DFT results

Compound  Symmetry  Case  Theory  Remark  Result  lab value
wurtzite BeSe  -  Br_Se  r2SCAN with HSE06 band edges  -  charge-state transition level (1+/1-) referenced to the VBM 3.06 eV; charge-state transition level (1+/1-) under the CBM 1.06 eV  -
alpha-quartz SiO2  P3_221  Vac_Si-Zr_Si pair  HSE06  a lower state of Zr_Si–v_Si(+1) may be missing; Zr_Si–v_Si can rearrange into a lower defect; shallow levels aren't counted  most positive stable charge state 1 e  -
BaMnPF  P4/nmm  (102) surface, ending in MnF over Ba, from the bulk band edges  r2SCAN  -  E_vac − E_CBM 2.0 eV  -
WPt2  Immm  Pt and W on each other's sites, charge: 0  r2SCAN  -  close anti-site pair energy 1.48 eV  -
C14 TiCr2  P63/mmc  (10-10) surface, ending in Ti2Cr over 2 Cr  r2SCAN  -  tensile surface stress τ averaged over in-plane directions 2.7 N/m  -
monoclinic PtI3  C2/c  Vac_I, site 8f at 0.13 0.43 0.14  HSE06  -  charge-state transition level (0/1-) referenced to the VBM 0.70 eV; charge-state transition level (0/1-) under the CBM 0.30 eV  -
CuAlS2  P-4m2  (001) surface, ending in half a plane of Cu over S, from the bulk band edges  HSE06  -  E_vac − E_CBM 2.7 eV  -
CdI2-type VI2(01-13) surface  -  outermost layer I, subsurface V, from the bulk band edges  r2SCAN+U+rVV10  -  VBM depth below vacuum 5.6 eV  -
Ba0.246Ca0.754O  Fm-3m  random alloy  r2SCAN  -  mean atomic volume 16 Å³/atom  -
tetragonal Hf2Ga(100) surface  I4/mcm  outermost layer a half layer of Ga, subsurface Hf  r2SCAN  -  Ga surface-atom displacement along the outward normal, referenced to the slab center 0.04 Å  -
Ge-III(101) surface  -  outermost layer Ge, subsurface 2 Ge, from the bulk band edges  HSE06  -  VBM depth below vacuum 5.5 eV  Ge (Fd-3m): ionisation energy 4.8 eV (300 K, photoelectric threshold)
LaTixRh1−xO3 (x = 0.5)  Pnma  random alloy  HSE06  -  computed energy band gap 1.4 eV  -
cubic ScPd2Ga  Fm-3m  Vac_Ga (q = 0), Ga-rich  r2SCAN  ends as Pd on Ga's site beside a vacancy of Pd  formation energy before relaxation 2.49 eV; total moment difference (final − initial) 0.0 μB  -
triclinic Ba3SrMo4O16(001) surface  P1  outermost layer Ba, subsurface O and O, from the bulk band edges  r2SCAN  -  E_vac − E_CBM 1.3 eV  -
orthorhombic Ca(N3)2  Fddd  P_N, site 16g at 0.12 0.12 0.5  r2SCAN with HSE06 band edges  -  unpaired-spin count for q = +1 1; unpaired-spin count for q = 0 0.00; unpaired-spin count for q = -1 1; unpaired-spin count for q = -2 0.00  -
4H-SiC  -  N_i-C_Si pair  HSE06  C_Si–N_i(-1) can rearrange into a lower defect; C_Si–N_i can rearrange into a lower defect; N_i can rearrange into a lower defect  pair binding energy (positive if bound) for (C_Si-N_i) (q = -1) from C_Si (q = 0) + N_i (q = -1) 1.80 eV  -